Simulation summary

HISS run on monoclinic Y2O3 (C2/m, #12) finished: bulk modulus = 159 GPa [experiment: Y2O3 (Ia-3): bulk modulus 143 GPa]
r²SCAN+D3(BJ) run on (11-20)-oriented trigonal WAlN2 surface (P3m1, #156), film 7.5 angstroms in thickness finished: density of states within about 0.2 eV of the Fermi level = 0.176 states/eV per atom
MGGAC run on Ru2Si (C2/m), (100) surface, 19.4 Å film finished: work function = 4.1 eV
rSCAN run on orthorhombic CSn3 (Pmmn, #59) finished: density of states within about 0.4 eV of the Fermi level = 0.350 states/eV per atom